Simulation summary

Compound, Space group, System, Method, Remark, Result
rhombohedral Be2Zn3S3Te2, "R3m, #160", "+1.8% shear, axes [0001] and [1-100]", PET-OMat-S+D3(BJ) (machine-learned potential), -, E_strain 0.538 meV/atom; τ 0.465 GPa
Zr5SSe9, P3m1, -2% biaxial strain in the (0001) plane, PET-OMat-S+D3(BJ) (machine-learned potential), -, E_strain 7.869 meV/atom; mean biaxial stress (tension positive) -2.692 GPa
orthorhombic Fe2Mn3Pt2Ni, "Pmm2, #25", +3% biaxial (001) strain at constant perpendicular cell length, PBEsol, doubtful, E_strain 27.88 meV/atom
hexagonal Co7Ag, "P-6m2, #187", uniaxial strain ∥ [11-20]: +1.2%, EAM (force field), -, E_strain 0.634 meV/atom; axial stress under uniaxial loading (tensile positive) 1.385 GPa
Ruddlesden-Popper Sr2TiO4, -, uniaxial strain ∥ [110]: +1.5%, rigid-ion Morse (force field), -, E_strain 1.753 meV/atom; axial stress under uniaxial loading (tensile positive) 2.659 GPa
orthorhombic In7Pb5, "Pmm2, #25", +2.25% equibiaxial strain in (001), HSE06, doubtful, E_strain 2.976 meV/atom
PuB2C, R-3m, "+4.5% biaxial strain in the (10-10) plane, other dimensions held", PET-OMat-S (machine-learned potential), -, E_strain 45.74 meV/atom; mean biaxial stress (tension positive) 13.20 GPa
Au2ZnSiSe4, Pmn21, -2% uniaxial strain along [001], PBEsol, -, E_strain 1.595 meV/atom; axial stress under uniaxial loading (tensile positive) -1.086 GPa
tetragonal Ba2Cu4Sn3Bi, "P-4m2, #115", -1% equibiaxial strain in (100), PET-MAD-S 1.6 (machine-learned potential), -, E_strain 1.520 meV/atom; mean biaxial stress (tension positive) -1.028 GPa
monoclinic Ti2NbWC3, "Cm, #8", +2.4% biaxial (001) strain at constant perpendicular cell length, r2SCAN, -, E_strain 20.84 meV/atom; mean biaxial stress (tension positive) 11.52 GPa
monoclinic AuAgS4, "P2/c, #13", +3% biaxial (001) strain at constant perpendicular cell length, HSE06, doubtful: two programs disagree under PBEsol, E_strain 8.227 meV/atom
triclinic Zn2Sn2BiAsSb2, "P1, #1", "under uniaxial strain of +2.4% in the [001] direction, other dimensions fixed", SevenNet-l3i5 (machine-learned potential), -, E_strain 3.294 meV/atom; axial stress under uniaxial loading (tensile positive) 1.371 GPa
rhombohedral MgHg3S2Se2, "R3m, #160", -2% equibiaxial strain in (0001), MACE-MPA-0 (machine-learned potential), -, E_strain 5.784 meV/atom; mean biaxial stress (tension positive) -1.671 GPa
monoclinic La4Pt2Pd2As3P, "C2, #5", -1% equibiaxial strain in (001), MACE-MPA-0 (machine-learned potential), -, E_strain 3.063 meV/atom; mean biaxial stress (tension positive) -2.221 GPa
orthorhombic Ti7W5, "Cmmm, #65", +3% biaxial (001) strain at constant perpendicular cell length, PET-MAD-S 1.6 (machine-learned potential), -, E_strain 28.73 meV/atom; mean biaxial stress (tension positive) 9.071 GPa
monoclinic ordered Cd0.75Hg0.25Se, "Pm, #6", -3.6% biaxial (100) strain at constant perpendicular cell length, LDA, -, E_strain 30.24 meV/atom; mean biaxial stress (tension positive) -5.230 GPa